Calculated properties

Formula, Symmetry, Theory, Enthalpy of mixing ΔH_mix from the Cmmm end members Sc4As3S and Sc4P3S [meV atom⁻¹]
Sc4AsP2S, Cmmm, PET-OMAD-S (machine-learned potential), 5.311